DFT results

| compound | symmetry | system | method | result |
|---|---|---|---|---|
| Ag2 Br6 Cd1 Sn1 | R3 | - | GGA-PBEsol | K0 39 GPa |
| As1 Au1 Sb1 | P3m1 | - | rev-vdW-DF2 | lowest Γ-point phonon frequency excluding acoustic modes (imaginary reported as negative) 58.79 1/cm |
| Hg1 Mg3 Se4 | Pm-3m | - | PET-OMat-S (machine-learned potential) | ΔHf -0.90 eV per atom |
| AgMn2GaTe4 | I-42m | on the lattice of AgZn2GaTe4 | PBEsol+DMFT | largest long-lived d-shell local moment in the paramagnetic state 4.773 μB; maximum instantaneous local moment of a d shell 4.797 μB |